First-principles data

r2SCAN predicts that Cr3Mn4 (I4/mmm) has a density of electronic states g(E) within roughly 0.2 eV on either side of the Fermi level of 1.095 states/eV per atom. LDA predicts that SbSO (I4/mmm) (at a pressure of 6 GPa) has a density of electronic states g(E) within roughly 0.2 eV on either side of the Fermi level of 0.118 states/eV per atom. TM gives Sc4RuNi2Zn (R-3m) (remark: doubtful: the k-mesh, or the interpolation on it, may be too coarse) a density of electronic states g(E) within roughly 0.2 eV on either side of the Fermi level of 0.599 states/eV per atom. PBEsol predicts that TiPt8 (I4/mmm) (+1% strain applied along the [001] axis) has a density of electronic states g(E) within roughly 0.2 eV on either side of the Fermi level of 0.912 states/eV per atom, an elastic strain energy of 0.827 meV per atom and an axial stress under uniaxial loading (tensile positive) of 1.898 GPa. MS-B86bl predicts that Pd3Sn4 (C2/m) has a density of electronic states g(E) within roughly 0.2 eV on either side of the Fermi level of 0.346 states/eV per atom. r2SCAN predicts that Mo2Ru3 (P3m1) (at a pressure of 4 GPa) has a density of electronic states g(E) within roughly 0.2 eV on either side of the Fermi level of 0.869 states/eV per atom. TM gives Zr6Si2BC (C2/m) a density of electronic states g(E) within roughly 0.2 eV on either side of the Fermi level of 0.680 states/eV per atom. r2SCAN+rVV10 gives hafnium(IV) sulfide (R-3m) (using the MoS2 cell parameters) a density of electronic states g(E) within roughly 0.2 eV on either side of the Fermi level of 0.219 states/eV per atom and an average band velocity magnitude at EF of 5.433 10⁵ m/s. PBEsol gives InSnSb (P63mc) a density of electronic states g(E) within roughly 0.2 eV on either side of the Fermi level of 0.395 states/eV per atom. WC predicts that La2Ir3GaSi4 (P-4m2) has a density of electronic states g(E) within roughly 0.2 eV on either side of the Fermi level of 0.642 states/eV per atom. PBEsol gives FeMgIn3 (Pm-3m) (remark: not the ground state; doubtful) a density of electronic states g(E) within roughly 0.2 eV on either side of the Fermi level of 0.573 states/eV per atom, an elastic tensor component C11 of 161.4 GPa, an elastic tensor component C12 of 11.87 GPa and an elastic tensor component C44 of -2.59 GPa. PBEsol predicts that NiIrCu6 (P4/mmm) (ε_biax = +2% in the (001) plane, all other strains zero) has a density of electronic states g(E) within roughly 0.2 eV on either side of the Fermi level of 0.754 states/eV per atom, an elastic strain energy of 10.46 meV per atom and an average in-plane stress (tensile positive) of 7.288 GPa.